DFT (r2SCAN) gives Pb substituting for As (site 4 of 4) in Zr7As4 (P-1) (1 in 16) a lattice constant a of 3.723 Å, a lattice constant b of 8.374 Å, a lattice constant c of 15.19 Å, a mean distance from the doped site to its 8 nearest neighbours of 2.935 Å and a change in volume per atom of 1.326 %.
HISS predicts that the HgAsP (11-20) surface (R3m, No. 160) (film 20.3 angstroms in thickness) (remark: doubtful: the cells may differ in a second way, such as a distortion that only some of them made, so their differences needn't come from the stated change) has a work function of 5.09 eV.
HISS gives InBiO4 (Cmmm, No. 65) a calculated band gap of 1.65 eV.
BEEF-vdW predicts that S replacing C (S_C) in Hf3AlC (Cmcm, No. 63) (1 out of 6) has a density of states within about 0.4 eV of the Fermi level of 0.568 states/eV per atom.
LC-ωPBE gives a neutral Co-on-Au antisite defect (Co_Au) in AuCoO2 (P63/mmc, No. 194) (periodic cell with 32 atoms) (remark: doubtful) a calculated widest gap near the Fermi level of 0.209 eV, a calculated gap between filled and empty levels of 0.000 eV and a largest spin moment on one atom of 1.960 μB.
DFT (PBEsol) gives As substituting for O in anatase TiO2 (I41/amd) (1 in 20) a net spin moment of the cell of 1 μB and a largest spin moment on one atom of 0.341 μB.
r2SCAN+D3(BJ) gives the (0 1 0) facet of blossite (copper pyrovanadate) (film 10.2 angstroms in thickness) (remark: not the ground state) an ionization energy of 6.91 eV.
DFT (PBEsol) gives TiNbAl6 (C2/m, No. 12) a density of states within about 0.2 eV of the Fermi level of 0.335 states/eV per atom, a shear modulus (Hill average) of 101.5 GPa, a Young's modulus (Hill average) of 238.6 GPa, a Poisson's ratio (Hill average) of 0.175, a longitudinal speed of sound in a polycrystal of 8.005 km/s and a transverse speed of sound in a polycrystal of 5.023 km/s.
optB88-vdW predicts that Sr2TeSeV4O16 (C2/m) has a calculated band gap of 1.62 eV.
DFT (r2SCAN) predicts that Sr substituting for Ca in CaYCuSTe2 (Cmcm) (1 in 6) has a substitution energy of -0.42 eV.
r2SCAN+rVV10 predicts that FeNiZn2 (P4/mmm, No. 123) has a density of states within about 0.2 eV of the Fermi level of 0.422 states/eV per atom, a mean Fermi velocity of 4.966 10⁵ m/s, a spin polarisation near the Fermi level of -32.75 % and a largest spin moment on one atom of 2.805 μB.
DFT (PBEsol) gives Ge replacing As (Ge_As) (site 6 of 6) in Al7PAs6 (Cm, No. 8) (1 out of 18) a substitution energy of 1.90 eV.
DFT (PBEsol) predicts that Bi replacing Ba (Bi_Ba) (10-fold site) in tribarium silicate (I4/mcm, No. 140) (1 out of 12) (remark: doubtful: differences from other cells or methods may come from unequal k-meshes, smearings or other settings) has a largest spin moment on one atom of 0.138 μB.
DFT (PBEsol) predicts that a neutral As vacancy (V_As) in In4AsSb3 (Pmm2, No. 25) (periodic cell with 32 atoms) has a calculated gap between filled and empty levels of 0.000 eV.
hybrid DFT (HSE06) gives a neutral Cu vacancy (V_Cu) in Ba3Mg2Cu2Sb4 (P-3m1, No. 164) (periodic cell with 44 atoms) (remark: doubtful) a net spin moment of the cell of 0.000 μB and a largest spin moment on one atom of 0.000 μB.
PBEsol+D3(BJ) gives Cd4SeTe3 (Amm2, No. 38) (remark: doubtful: the gap is so narrow that the bands may be inverted) an electron effective mass of 0.04 electron masses.